Computed values

Within transition-state theory on optB88-vdW//r2SCAN+rVV10 (no better than guessing on published processes), the initial uptake of (cyclopentadienyl)tris(dimethylamido)hafnium after the inhibitor (dimethylamino)trimethylsilane (100 Pa; a full layer wherever it stays) on bare Cu(111) as against amorphous HfO$_{2}$ with 6.7 × 10¹⁴ OH/cm² (precursor partial pressure 10 Pa) (remark: r2SCAN+rVV10 missed its lab check on sticking probabilities; first steps on ideal surfaces, not a film's selectivity; one patch of a glass that a learned potential made; this approach missed its lab check on selectivity; uptake on Cu(111) may be too high; uptake on HfO2 is rough) is found to have a log10 of the uptake rate on Cu(111) over that on HfO2 (150 °C) of 22.4 and a log10 of the uptake rate on Cu(111) over that on HfO2 (250 °C) of 19.5.